TiB (Pnma) / HSEsol / net magnetization: 0.00 μB per atom
antifluorite Mg2Pb / BEEF-vdW / a-axis length: 6.992 Å; vs expt.: a = 6.836 Å (300 K)